At the RPBE//rev-vdW-DF2 level, CNH2 adsorbed on Al/Ru-terminated RuAl(110) (remark: the same calculation in rev-vdW-DF2 missed its lab check) shows a formation energy (against CH4(g), NH3(g) and H2(g)) of 1.21 eV.

According to HSE06 (relaxed in HSE06), a-In-Ga-Zn-O (In:Ga:Zn = 1:3:2) containing an O_i defect (at a site where it rests at charge 0 as a peroxide ion, with O bonded to Ga at 1.88 Å, Zn at 2.05 Å, and O bonded to Zn at 2.13 Å, In at 2.21 Å, Fermi level at the conduction band minimum, against ½O2) (remark: a learned potential made the glass; not checked against measurements, and a related check on crystals missed; one site in one model; includes a lasting rearrangement of the glass) has a formation energy (charge 0) of 0.84 eV and a formation energy (charge -2) of -1.36 eV.